compound & space group & case & functional & remark & e²qQ/h of ²⁷Al [MHz] & integrated spin magnetization in the atom's Voronoi volume [electrons] \\
\hline
alpha-Al2O3 & R-3c & Y on Al's site next to a vacancy of Al, charge 0, spin 1/2, about C1 symmetry, nucleus: Al with 6 O at 1.86 to 1.94 Å, 1.89 Å from the atom with the most spin & r2SCAN on HSE06 geometries & a lower, rearranged state exists & -3.28 & -0.006 \\
wurtzite aluminum nitride & - & oxygen-on-nitrogen substitution complexed with a hafnium-on-aluminum substitution, charge +1, spin 1/2, about C1 symmetry, nucleus: Al with 3 N at 1.89 to 1.90 Å and 1 O at 2.02 Å, 2.97 Å from the atom with the most spin & r2SCAN on HSE06 geometries & - & 11.9 & 0.185 \\